{"formula": "monoclinic Fe2Co4PdPt5", "sg": "Cm", "xc": "GGA-PBEsol", "remark": "doubtful: the cell and its end members may not have kept one structure", "energy of mixing from FeCo2Pd3 and FeCo2Pt3 in the P3m1 structure [meV/atom]": -7.778}
{"formula": "monoclinic Fe2Co4Pd3Pt3", "sg": "Cm", "xc": "EAM (force field)", "remark": "doubtful", "energy of mixing from FeCo2Pd3 and FeCo2Pt3 in the P3m1 structure [meV/atom]": 21.45}